Simulation summary

* tetragonal MgTe (P4_2/mnm, No. 136), pressure: 1.5 GPa: DFT (PBEsol) static k value 7.6 [experiment: MgTe (β, wurtzite, P63mc) at ambient pressure: static permittivity = 6.1]
* orthorhombic PbSbO2Br (Cmcm, No. 63): r2SCAN meta-GGA static k value 26.7
* monoclinic LiCdInSe3 (Cm, No. 8): DFT (PBEsol) (remark: doubtful) static k value 9.9
* Li2TlGaTe4 (I-4), +1% uniaxial strain along [001]: r2SCAN meta-GGA static k value 11.6